Computed values

KCrTe2 (potassium chromium telluride) (space group R-3m) / MACE-MPA-0 (machine-learned potential) / mean atomic volume 30.1 Å³ per atom
NbMo3 (space group R-3m) / r²SCAN / mean atomic volume 16.2 Å³ per atom
intermetallic Ga2Mg5Bi (space group I4/mmm) / GGA-PBEsol / mean atomic volume 21.4 Å³ per atom
Sc6RuSe2 (scandium ruthenium selenide) (space group P-62m) / PET-OMAD-S (machine-learned potential) / mean atomic volume 19.3 Å³ per atom
Ag2HgSiSe4 (space group I-42m) / r²SCAN / mean atomic volume 25.9 Å³ per atom
Ba2CuNi3P8 (barium copper nickel phosphide) (space group P-4m2) / r²SCAN / mean atomic volume 17.8 Å³ per atom
Cu4ZnCdPb2Te8 (space group Amm2) / PET-OMat-S (machine-learned potential) / mean atomic volume 31.0 Å³ per atom
Ca4GeTe3Se2 (space group P1) / HSE / mean atomic volume 29.6 Å³ per atom
intermetallic Ru2Rh3Pt2 (space group C2/m) / vdW-DF-cx / mean atomic volume 13.9 Å³ per atom
ordered Li2RhAl0.25Ga0.75 (space group P-43m) / GGA-PBEsol / mean atomic volume 13.2 Å³ per atom
intermetallic PtAu8Ag6 (space group R-3) / GGA-PBEsol / mean atomic volume 17.1 Å³ per atom
chalcopyrite SnCdSb2 / sX-LDA / mean atomic volume 33.4 Å³ per atom